## V$_{4}$CrMn (space group P4/mmm, No. 123)
PET-OMat-S (machine-learned potential) results
elastic constant C44: 38.75 GPa
Poisson's ratio (Hill average): 0.369
longitudinal speed of sound in a polycrystal: 6.421 km/s
transverse speed of sound in a polycrystal: 2.927 km/s
elastic Debye temperature: 422.9 K

## CaMgAg (space group I4mm)
PET-OMat-S (machine-learned potential) results
elastic constant C44: 22.59 GPa
Poisson's ratio (Hill average): 0.304
longitudinal speed of sound in a polycrystal: 4.060 km/s
transverse speed of sound in a polycrystal: 2.154 km/s
elastic Debye temperature: 245.8 K

## In$_{7}$As$_{4}$Sb$_{3}$ (space group R3m, No. 160)
PBEsol results
elastic constant C44: 20.28 GPa
Poisson's ratio (Hill average): 0.303
Vickers hardness (empirical estimate): 3.346 GPa
longitudinal speed of sound in a polycrystal: 3.729 km/s
transverse speed of sound in a polycrystal: 1.983 km/s
elastic Debye temperature: 210.2 K

## Ga$_{2}$Al$_{2}$AsSb$_{3}$ (space group R3m, No. 160)
PET-OMat-S (machine-learned potential) results
elastic constant C44: 25.98 GPa
Poisson's ratio (Hill average): 0.253
Vickers hardness (empirical estimate): 4.395 GPa
longitudinal speed of sound in a polycrystal: 4.375 km/s
transverse speed of sound in a polycrystal: 2.516 km/s
elastic Debye temperature: 272.0 K

## In$_{2}$SnTe (space group I$\bar{4}$2d, No. 122)
r2SCAN results
elastic constant C44: 22.20 GPa
Poisson's ratio (Hill average): 0.298
longitudinal speed of sound in a polycrystal: 3.302 km/s
transverse speed of sound in a polycrystal: 1.770 km/s
elastic Debye temperature: 177.3 K

## Li$_{2}$InGaS$_{4}$ (space group I$\bar{4}$, No. 82)
MACE-MPA-0 (machine-learned potential) results
elastic constant C44: 32.68 GPa
Poisson's ratio (Hill average): 0.275
longitudinal speed of sound in a polycrystal: 4.774 km/s
transverse speed of sound in a polycrystal: 2.659 km/s
elastic Debye temperature: 314.6 K

## Ca$_{2}$Au$_{2}$AsP (space group P3m1, No. 156)
HSE06 results
remark: doubtful
elastic constant C44: 26.53 GPa
Poisson's ratio (Hill average): 0.285
longitudinal speed of sound in a polycrystal: 3.988 km/s
transverse speed of sound in a polycrystal: 2.188 km/s
elastic Debye temperature: 260.3 K

## NaSbTe2 (space group R3m)
PET-MAD-S 1.6 (machine-learned potential) results
elastic constant C44: 6.93 GPa
Poisson's ratio (Hill average): 0.315
longitudinal speed of sound in a polycrystal: 2.893 km/s
transverse speed of sound in a polycrystal: 1.504 km/s
elastic Debye temperature: 157.3 K

## Y2CuAl (space group Fm-3m)
HSE06 results
elastic constant C44: 48.09 GPa
Poisson's ratio (Hill average): 0.254
longitudinal speed of sound in a polycrystal: 4.952 km/s
transverse speed of sound in a polycrystal: 2.845 km/s
elastic Debye temperature: 330.9 K

## Sc$_{3}$InS$_{6}$ (space group R3, No. 146)
MACE-MPA-0 (machine-learned potential) results
elastic constant C44: 32.36 GPa
Poisson's ratio (Hill average): 0.327
longitudinal speed of sound in a polycrystal: 5.844 km/s
transverse speed of sound in a polycrystal: 2.965 km/s
elastic Debye temperature: 355.4 K

## CaLuSeS (space group R3m, No. 160)
PET-MAD-S 1.6 (machine-learned potential) results
elastic constant C44: 61.25 GPa
Poisson's ratio (Hill average): 0.257
longitudinal speed of sound in a polycrystal: 4.679 km/s
transverse speed of sound in a polycrystal: 2.676 km/s
elastic Debye temperature: 314.1 K

## L21 TiPd$_{2}$In
PBEsol results
elastic constant C44: 70.37 GPa
Drude plasma energy (mean over directions): 3.620 eV
resistivity times mean free path, ρλ (mean over directions): 12.05 10⁻¹⁶ Ω m²
Poisson's ratio (Hill average): 0.411

## ZrIn$_{2}$Ga (space group I4/mmm, No. 139)
PET-OMat-S (machine-learned potential) results
elastic constant C44: 59.49 GPa
Poisson's ratio (Hill average): 0.227
longitudinal speed of sound in a polycrystal: 4.558 km/s
transverse speed of sound in a polycrystal: 2.708 km/s
elastic Debye temperature: 323.9 K

## Y2ScAlO6 (space group R-3)
PET-OMat-S (machine-learned potential) results
elastic constant C44: 63.16 GPa
Poisson's ratio (Hill average): 0.267
longitudinal speed of sound in a polycrystal: 7.088 km/s
transverse speed of sound in a polycrystal: 3.998 km/s
elastic Debye temperature: 584.0 K

## InAsS$_{4}$ (space group I$\bar{4}$, No. 82)
PET-OMat-S (machine-learned potential) results
elastic constant C44: 7.77 GPa
Poisson's ratio (Hill average): 0.282
longitudinal speed of sound in a polycrystal: 2.614 km/s
transverse speed of sound in a polycrystal: 1.440 km/s
elastic Debye temperature: 157.2 K

## La$_{3}$CuN (space group P4/mmm, No. 123)
PET-OMat-S (machine-learned potential) results
elastic constant C44: 25.51 GPa
Poisson's ratio (Hill average): 0.296
longitudinal speed of sound in a polycrystal: 3.698 km/s
transverse speed of sound in a polycrystal: 1.990 km/s
elastic Debye temperature: 230.6 K